The Bi–vacancy pair (E center) (Bi$_\text{Ge}$–V$_\text{Ge}$) in germanium (Ge) (at the measured lattice, charge 0, spin 1/2, about Cs symmetry, nucleus: Ge with 3 Ge at 2.46 to 2.49 Å, 3.59 Å from the atom with the most spin) was studied in r2SCAN on HSE06 geometries (remark: probably depends on the cell's size; sensitive to the k-mesh; rough, as it's sensitive to the k-mesh; the isotropic part lacks core polarization), where its isotropic ⁷³Ge hyperfine coupling a equals 0.99 MHz and its axial ⁷³Ge hyperfine coupling b (A∥ = a + 2b) equals 1.06 MHz.